formula	symmetry	theory	log moment slope with log volume	hydrostatic bulk modulus [GPa]
Sc4ZrCu5	P4/mmm	DFT (r2SCAN)	0.01	101
Sr2CoB10	Pbam, No. 55	DFT (r2SCAN)	1.41	160
Mn2TiTe6	C2/m, No. 12	r²SCAN+rVV10	0.39	27.0
Co4PtGa5	P4/mmm, No. 123	DFT (r2SCAN)	1.96	185
Ti4MnRu5	P4/mmm	DFT (r2SCAN)	0.73	215
Mn2Rh	Cmcm	DFT (r2SCAN)	0.65	133
Zr2MnZn	P4/mmm	DFT (r2SCAN)	1.51	92.5
ordered CoIn0.2Ga0.8	P4/mmm, No. 123	DFT (r2SCAN)	3.51	156
Mn3TiP6Te2O24	R3, No. 146	r²SCAN+U	0.02	60.2
SrFeF5	P21/c, No. 14	r²SCAN+U	0.00	63.3
ScMn6Ga6	Imm2, No. 44	DFT (r2SCAN)	1.08	83.1
MnP4O11	P21/c	r²SCAN+U	0.00	33.0